Formula  Space group  Functional  Result
SnCu2Cl4  No. 97  r²SCAN+rVV10  density 4.30 g/cm³; energy above competing phases 81 meV/atom; cohesive energy 3.23 eV/atom
PaAcO4  No. 166  r2SCAN  density 9.69 g/cm³; cohesive energy 7.49 eV/atom
Pd3SrCsSb3  No. 47  r²SCAN+rVV10  density 6.85 g/cm³; energy above competing phases 110 meV/atom; cohesive energy 3.69 eV/atom; states at Fermi level 0.51 per eV per atom
Ni2ScY2  No. 148  r2SCAN  density 5.37 g/cm³; energy above competing phases 24 meV/atom; cohesive energy 4.63 eV/atom; states at Fermi level 0.96 per eV per atom